{"compound": "Rb₂NiPt₂S₄", "space_group": "#69", "method": "r2SCAN+rVV10", "main component Vzz of the EFG tensor at Rb [×10²¹ V/m²]": -3.67, "electric field gradient asymmetry η at the rubidium nucleus": 0.71, "Rb NQCC (absolute value) [MHz]": 11.8, "highest Rb NQR frequency [MHz]": 6.41, "main component Vzz of the EFG tensor at Ni [×10²¹ V/m²]": -13.1, "electric field gradient asymmetry η at the nickel nucleus": 0.29}